DFT-LDA run on Mo₃N₄V (space group P-6m2), neutral v_N (next to 3 Mo and 3 V), 32 atoms per supercell finished: DOS near EF (about ±0.4 eV) = 0.437 states/eV per atom
WC run on AuSiSr (space group P3m1), neutral V_Si, 54 atoms per supercell finished: DOS near EF (about ±0.4 eV) = 0.525 states/eV per atom
r2SCAN+rVV10 run on Mn₆Nb₇ (space group R-3m) finished: DOS near EF (about ±0.4 eV) = 0.820 states/eV per atom, spin polarisation near the Fermi level = 4.03 %, max. atomic spin moment ms = 2.507 μB
DFT-LDA run on Co₃NiSi₈ (space group P4/mmm), Al_Co (site 1 of 2), site fraction 1/12 finished: DOS near EF (about ±0.4 eV) = 0.236 states/eV per atom
r2SCAN+rVV10 run on CoNi3GeSi3 (space group R3), Al substituting for Ge, 1 in 4 finished: DOS near EF (about ±0.4 eV) = 0.304 states/eV per atom
r2SCAN+SOC run on BaSrPdAl (space group R3m), neutral Al-on-Pd antisite, 28-atom cell finished: DOS near EF (about ±0.4 eV) = 0.853 states/eV per atom
N12 run on Fe₅MnPt₄ (space group P4/m) finished: DOS near EF (about ±0.4 eV) = 0.988 states/eV per atom, spin polarisation near the Fermi level = -36.64 %, max. atomic spin moment ms = 3.255 μB
HSE12 run on AlV₅ (space group C2/m), Mo_V (site 1 of 3), site fraction 1/20 finished: DOS near EF (about ±0.4 eV) = 0.522 states/eV per atom
r2SCAN meta-GGA run on FeNb₄P (space group P4/mcc), Ta_Nb, site fraction 1/16 finished: DOS near EF (about ±0.4 eV) = 0.875 states/eV per atom
r2SCAN meta-GGA run on BaRh2Zn (space group R3m) finished: DOS near EF (about ±0.4 eV) = 0.808 states/eV per atom
r2SCAN meta-GGA run on Pd9Ni2Te (space group P4/mmm), Pt substituting for Pd (site 2 of 4), 1 in 18 (remark: doubtful: the cells may be in different spin or electronic states, so their differences needn't come from the stated change) finished: DOS near EF (about ±0.4 eV) = 0.944 states/eV per atom, spin polarisation near the Fermi level = -31.89 %, total spin magnetic moment of the cell = 8.497 μB, max. atomic spin moment ms = 1.166 μB
OFR2 run on C₂GeSi₉ (space group Pmm2), neutral V_Si (site 6 of 9), 48 atoms per supercell finished: DOS near EF (about ±0.4 eV) = 0.103 states/eV per atom
rMS-RPBEl run on Co₃Si₅Zr₂ (space group C2/c), neutral Si_Co (5-fold site), 40 atoms per supercell finished: DOS near EF (about ±0.4 eV) = 0.321 states/eV per atom, spin polarisation near the Fermi level = -3.05 %, total spin magnetic moment of the cell = 1.416 μB, max. atomic spin moment ms = 0.426 μB
r2SCAN meta-GGA run on Al₂Au₄Mn (space group I4/mmm), neutral V_Mn, 28 atoms per supercell finished: DOS near EF (about ±0.4 eV) = 0.376 states/eV per atom, spin polarisation near the Fermi level = -2.24 %, max. atomic spin moment ms = 3.998 μB
r2SCAN+D3(BJ) run on Mo₂TaTi (space group P4mm), neutral Hᵢ, 32 atoms per supercell finished: DOS near EF (about ±0.4 eV) = 0.910 states/eV per atom
DFT (PBEsol) run on Al (space group P4132) (remark: doubtful) finished: DOS near EF (about ±0.4 eV) = 0.392 states/eV per atom